DFT results

We ran DFT (LDA) on Li4AlGa3O8 (C2) (remark: doubtful: it includes the strain energy of another functional's geometry) and found that its ΔH_mix relative to LiAlO2 (P41212) and LiGaO2 (P41212) is 2.642 meV atom⁻¹.